DFT results

When AuGeSb (space group P213) is calculated with HSE06, the calculated band gap Eg is 0.0 eV.
We ran rev-vdW-DF2 on Hg3ZnS2Se2 (space group Cmm2) and found that its calculated band gap Eg is 0.0 eV.
When Cu5Rh (space group R32) is calculated with PET-OMat-S (machine-learned potential), the lowest Γ-point phonon frequency excluding acoustic modes (imaginary reported as negative) is 99.21 cm⁻¹.
When Al6MoNb (space group P4/mmm) is calculated with HSE06, the mean atomic volume is 15 Å³ per atom.